Calculated properties

biaxially strained H-covered Si(001)-(2×1), ε = −3.0%, reaction SiCl2(g) + H* → SiHCl2* (insertion in a surface bond) at a surface Si atom, surface cell area 2.22 nm² by transition-state theory on HSE06-D3(BJ)//r2SCAN+rVV10 (remark: not checked against measurements) → base-10 logarithm of the per-site rate (s⁻¹, per free site) of barrier crossing from the gas at 1 Torr and 400 °C 2.3, base-10 logarithm of the per-site rate (s⁻¹, per free site) of barrier crossing from the gas at 1 Torr and 600 °C 2.2, base-10 logarithm of the per-site rate (s⁻¹, per free site) of barrier crossing from the gas at 1 Torr and 800 °C 2.1, base-10 logarithm of the per-site rate (s⁻¹, per free site) of barrier crossing from the gas at 1 Torr and 1000 °C 2.1, log10(k/s⁻¹) from the adsorbed state at 400 °C 7.5, log10(k/s⁻¹) from the adsorbed state at 600 °C 8.6
gaseous RuMeF, name: fluoro(methyl)ruthenium by r2SCAN-D4//ωB97X-D3(BJ) (remark: not checked against measurements; a structure keeps a stray imaginary mode) → adiabatic electron affinity EA_ad 1.67 eV, vertical electron detachment energy of the anion 1.74 eV
N at 7 atoms per nm² sandwiched by MnP-type NiSi(010) on either side, written bottom/top, parallel close-packed rows by r2SCAN meta-GGA (remark: this method missed its lab check; an idealized interface) → work of separation at the weakest cut 2.32 J m⁻²
rutile phase of TiO2, (001) film strained 25% of the way to the lattice of MoO2, space group I212121, the ideal rutile cell's axes a ≤ b by DFT-LDA (remark: the same calculation in r2SCAN+rVV10 missed its lab check; its symmetry isn't settled; r2SCAN+rVV10 missed a lab check of how strain shifts anatase's soft mode; undoped rutile TiO2 comes out much too soft) → wavenumber of the soft transverse optical phonon polarised along a 101 cm^-1, soft-mode wavenumber along b 101 cm^-1, wavenumber of the soft transverse optical phonon polarised along c 100 cm^-1, soft-mode share of the a-axis lattice permittivity 0.11, fractional soft-mode contribution to ε_ion along b 0.11, c-axis soft-mode contribution normalized to the c-axis ionic dielectric constant 1
amorphous In-Zn-O with In:Zn = 2:1, O atom (bonded to 3 In and 1 Zn; 3.33 Å from the defect) at an O vacancy holding one H (charge -1; as H on metal; the missing O was bonded to 3 In and 1 Zn; nearest metals Zn at 1.8 Å, In at 1.8 Å, In at 2.2 Å, Zn at 2.9 Å and In at 3.2 Å) by r2SCAN meta-GGA (remark: such values missed their lab check; a learned potential made the glass; it may ionize in a larger cell; metals trap two of the electrons, and in HSE06 such forms are almost never as stable as charge +1) → ¹⁷O quadrupolar coupling constant C_Q 2.45 MHz, asymmetry ηQ of the quadrupole coupling tensor 0.86
molybdenite (MoS2) (P63/mmc, no. 194), S vacancy paired with N at the S position, 2H polytype, at the measured lattice, charge +1, C3v symmetry, local vibrational mode: the 2nd highest of 2 by r2SCAN meta-GGA (remark: the structure may be metastable in r2SCAN; may lie within the host's longitudinal optical band) → harmonic frequency ω 491 cm^-1, harmonic vibrational frequency with the defect's ¹⁴N replaced by ¹⁵N 484 cm^-1
amorphous SiC:H with a hydrogen content of 42 at.% (simulation cell Si40C44H60), reaction Si-CH3 + H2 → Si-H + CH4 of one molecule with one Si-CH3 bond, at one typical 1.88 Å bond of the attacked SiC4 unit, leaving-group C attached to 3 H and 1 Si, its other bonds at 106°, 108° and 120° to this one by PBE0-D3(BJ) on r2SCAN+rVV10 geometries (remark: barely checked against measurements; the glass is a bond-switching model; other bonds change too; probably about 0.2 eV too low, to judge by coupled cluster on molecules) → E(TS) − E(free molecule) − E(empty glass) 2.94 eV, activation energy relative to the molecule's lowest-energy state next to the bond 2.87 eV
bare Ru(0001), reaction C6H6N* + NH3 → aniline + NH2* at a full inhibitor layer of aniline (bound by aniline → C6H6N* + ½ H2; 1.9 per nm²), 1.57 nm² cell, gas at 10 Pa by transition-state theory on rev-vdW-DF2//r2SCAN+rVV10 (remark: r2SCAN+rVV10 missed its lab check on layers' densities and losses) → Arrhenius activation energy at 250 °C, relative to the adsorbed state 0.18 eV, log10 of the first-order rate constant for reaction of the adsorbed species, in s⁻¹, at 250 °C 11.1, log kb (base 10, backward reaction, s⁻¹) at 250 °C 13.0, Arrhenius activation energy of the gaseous product's desorption step, 250 °C 2.41 eV, decadic logarithm of the rate constant for release of the gaseous product from the surface in s⁻¹ at 250 °C -3.8, log10 of the reactive uptake coefficient at 250 °C -15.6